Computed values

Li2BaSiTe4 [I-42m]; perturbation theory (r2SCAN); optical dielectric constant (AMSET input): 6.0
ScInTe3 [Cmc21]; DD-RSH-CAM with spin-orbit coupling; calculated bandgap difference (lowest direct − fundamental, DD-RSH-CAM): 0.10 eV